According to PET-MAD, on structures that it relaxed and DFT didn't, the (113) face of Nb3Co4B7 in Cmcm (remark: on (113), O next to Co and Nb, H to B and Nb) has a ΔE‡(H2O* dissociation, MLIP//MLIP) of 0.63 eV and a transition-state energy ETS for dissociative adsorption of H2O (ML force field for both relaxation and energies) of -0.47 eV.
According to PET-MAD, on structures that it relaxed and DFT didn't, the (100) face of MgCu4In in F-43m (remark: on (100), O next to Mg, H to Cu and Mg) has a ΔE‡(H2O* dissociation, MLIP//MLIP) of 0.76 eV and a transition-state energy ETS for dissociative adsorption of H2O (ML force field for both relaxation and energies) of -0.20 eV.
At the PET-MAD, on structures that it relaxed and DFT didn't level, the (131) face of TiMnB3 in Cmcm (remark: on (131), O next to Ti, H to B and Ti) shows a ΔE‡(H2O* dissociation, MLIP//MLIP) of 0.51 eV and a transition-state energy ETS for dissociative adsorption of H2O (ML force field for both relaxation and energies) of -0.562 eV.
According to PET-MAD, on structures that it relaxed and DFT didn't, the (111) surface of Ta3Zn3C in Fd-3m (remark: on the Zn side of (111), next to Ta) has a ΔE‡(H2O* dissociation, MLIP//MLIP) of 0.55 eV and a transition-state energy ETS for dissociative adsorption of H2O (ML force field for both relaxation and energies) of -0.561 eV.